Simulation summary

N12 gives Ti3RuCu2 (P4/mmm) a DOS near E<sub>F</sub> (about ±0.4 eV) of 1.008 states/eV per atom, a spin polarisation near the Fermi level of -0.63 % and a largest single-site spin moment (m<sub>max</sub>) of 0.554 μ_B.
r2SCAN+SOC gives the (110) facet of Sc<sub>4</sub>TiIr<sub>5</sub> (P4/mmm, No. 123) (thickness t = 6.5 Å) an E<sub>vac</sub> − E<sub>F</sub> of 4.28 eV.
r2SCAN-L predicts that Sb<sub>2</sub>AsTe<sub>2</sub> (C2/m, No. 12) has a DOS near E<sub>F</sub> (about ±0.4 eV) of 0.215 states/eV per atom.
hybrid DFT (HSE06) gives Ti2Ni3 (Cmcm) a calculated band gap of 0.00 eV.
DFT (PBEsol) gives the Zn<sub>Fe</sub> defect in SrLaFeSnO<sub>6</sub> (Pc, No. 7) (sublattice concentration 1/4) (remark: not the ground state) a net μ<sub>spin</sub> per cell of 14 μ_B and a largest single-site spin moment (m<sub>max</sub>) of 3.675 μ_B.
DFT (PBEsol) gives the V<sub>Ba</sub> (q = 0) defect (14-fold site) in Ba<sub>3</sub>Au (Cmcm, No. 63) (supercell of 24 atoms) a DOS near E<sub>F</sub> (about ±0.4 eV) of 1.204 states/eV per atom.
rVV10 predicts that an atomically thin sheet of Hf<sub>3</sub>SnSe<sub>8</sub> (P2/m, No. 10) (2 monolayers) has an E<sub>vac</sub> − E<sub>F</sub> of 5.90 eV.
hybrid DFT (HSE06) gives the Nb<sub>Sc</sub> defect in ScZrRuIr (F-43m, No. 216) (sublattice concentration 1/8) a substitutional energy of 2.14 eV.
SevenNet-l3i5 (machine-learned potential) predicts that the Ti<sub>Ga</sub> (q = 0) defect in Ti<sub>3</sub>Ir<sub>2</sub>Ga<sub>3</sub> (P-62m, No. 189) (supercell size: 24 atoms, reference: pure elements) has a defect formation energy of 0.30 eV.
hybrid DFT (HSE06) predicts that the (001) surface of TaVSi (Pnma) (15.7 Å film) (remark: doubtful: it includes the strain energy of another functional's geometry) has a γ<sub>surf</sub> of 3.18 J m⁻².
hybrid DFT (HSE06) gives Bi substituting for Sn in La6Sn2NO (Fm-3m) (1 in 8) a DOS near E<sub>F</sub> (about ±0.4 eV) of 0.615 states/eV per atom.
optB88-vdW gives zinc-blende AlP (F-43m) a modulus of rigidity (Hill average) of 46.72 GPa, a Hill-averaged Young's modulus of 117.3 GPa, an elastic stiffness c11 of 121.8 GPa, an elastic stiffness c12 of 58.81 GPa, an elastic stiffness c44 of 60.85 GPa and a ν<sub>H</sub> of 0.255.
DFT (r2SCAN) gives the Zn<sub>Ge</sub> defect (next to 3 Hf and 6 Rh) in HfRhGe (P31m, No. 157) (sublattice concentration 1/9) a substitutional energy of 0.56 eV.
hybrid DFT (HSE06) gives the Co<sub>Te</sub> defect (site 2 of 5) in Ga<sub>7</sub>Te<sub>10</sub> (R32, No. 155) (sublattice concentration 1/20) (remark: doubtful: it includes the strain energy of another functional's geometry) a substitutional energy of 1.61 eV.
optPBE-vdW gives the (100) facet of iridium monosilicide (P2<sub>1</sub>/c, No. 14) (thickness t = 4.2 Å) a DOS near E<sub>F</sub> (about ±0.2 eV) of 0.286 states/eV per atom.
AM05 gives the (11-20) facet of KScSeTe (R3m, No. 160) (thickness t = 4.1 Å) an EA of 2.77 eV.
WC gives the Cs<sub>K</sub> defect in KH<sub>4</sub>F<sub>5</sub> (I4<sub>1</sub>/a, No. 88) (sublattice concentration 1/4) a calculated widest DOS gap near the Fermi level E<sub>F</sub> of 7.570 eV and a calculated occupied-unoccupied gap of 7.570 eV.
DFT (PBEsol) gives the In<sub>Ti</sub> defect (5-fold site) in HfTi<sub>2</sub>GeO<sub>8</sub> (Cm, No. 8) (sublattice concentration 1/6) a net μ<sub>spin</sub> per cell of 1 μ_B and a largest single-site spin moment (m<sub>max</sub>) of 0.622 μ_B.
hybrid DFT (HSE06) predicts that the (110) facet of NaCaP (F-43m, No. 216) (thickness t = 4.7 Å) has a γ<sub>surf</sub> of 0.57 J m⁻².
DFT (r2SCAN) predicts that a neutral Sb vacancy (4-fold site) in BaCu2Sb2 (P4/nmm) (30-atom cell) has a DOS near E<sub>F</sub> (about ±0.4 eV) of 0.305 states/eV per atom.
r2SCAN+SOC predicts that vanadium on the Ta site in TaNb<sub>3</sub>Mo (P-1, No. 2) (sublattice concentration 1/6) (remark: doubtful: it includes the strain energy of another functional's geometry) has a substitutional energy of 0.28 eV.
hybrid DFT (HSE06) predicts that the Li<sub>Ga</sub> defect in CaZn<sub>3</sub>Ga (I4mm, No. 107) (sublattice concentration 1/5) has a DOS near E<sub>F</sub> (about ±0.4 eV) of 0.365 states/eV per atom.
DFT-LDA gives Bi substituting for Ge in a sheet of Ge2AlTaO6 (1 in 6) (remark: doubtful) an ionisation energy of 3.68 eV.
r2SCAN+D3(BJ) gives the Si<sub>N</sub> defect in VNCl<sub>4</sub> (P-1, No. 2) (sublattice concentration 1/6) (remark: doubtful: differences from other cells or methods may come from unequal k-meshes, smearings or other settings) a largest single-site spin moment (m<sub>max</sub>) of 1.879 μ_B.
DFT (r2SCAN) gives the V<sub>Tl</sub> (q = 0) defect in TlPdF<sub>3</sub> (Pm-3m, No. 221) (supercell size: 40 atoms, reference: pure elements) a defect formation energy of 1.80 eV.
DFT (r2SCAN) predicts that the (11-20) facet of ZrCuSn (P-6m2, No. 187) (thickness t = 6.6 Å) has an E<sub>vac</sub> − E<sub>F</sub> of 4.23 eV.
RPA@r2SCAN gives ZrRh (Cmcm, No. 63) a heat of formation of -0.82 eV/atom.
mBEEF gives the (101) facet of MoSi2-type Ti<sub>2</sub>Pd (I4/mmm, No. 139) (thickness t = 11.8 Å) (remark: doubtful: it includes the strain energy of another functional's geometry) a γ<sub>surf</sub> of 2.10 J m⁻².
PET-MAD-S 1.6 (machine-learned potential) predicts that BaAuGe<sub>2</sub> (Cmcm, No. 63) has a lowest Γ-point phonon frequency excluding acoustic modes (imaginary reported as negative) of 48.94 cm-1.
DFT (PBEsol) gives the In<sub>V</sub> defect in alpha-TeVO<sub>4</sub> (P2<sub>1</sub>/c, No. 14) (sublattice concentration 1/8) a calculated occupied-unoccupied gap of 0.165 eV.
hybrid DFT (HSE06) predicts that the (100) facet of YSc<sub>2</sub>N<sub>3</sub> (Pmmn, No. 59) (thickness t = 6.5 Å) has a calculated smallest direct gap of 1.965 eV.
HSE06+D3(BJ) predicts that the P<sub>As</sub> defect in Sb<sub>4</sub>AsTe<sub>7</sub> (P-3m1, No. 164) (sublattice concentration 1/4) has a substitutional energy of 0.52 eV.